Computed values

Q: What does r2SCAN give for Ge2CSi5 (space group Pm) (remark: doubtful: it includes the strain energy of another functional's geometry)?
A: The energy of mixing from Ge3Si5 and C3Si5 in the Amm2 structure is 194.3 meV/atom.